Simulation summary

We ran r2SCAN on a Cs<sub>2</sub>BiF<sub>6</sub>(10-10) slab [P-3m1] (16.8 Å thin film) (remark: doubtful: the average over energy may be far from the value at the Fermi level itself, and can even change the other way) and found that its DOS within ~0.2 eV of E<sub>F</sub> is 0.565 states/eV per atom.